{"compound": "TiCrC2", "space_group": "R-3m", "system": "(10-10) face, 5.1 Å thick layer", "method": "DFT-PBEsol", "remark": "doubtful", "density of states within about 0.2 eV of the Fermi level [states/eV per atom]": 0.682}
{"compound": "AuSn2", "space_group": "I4/mmm", "system": "(001) face, 12.9 Å thick layer", "method": "WC", "density of states within about 0.2 eV of the Fermi level [states/eV per atom]": 0.380}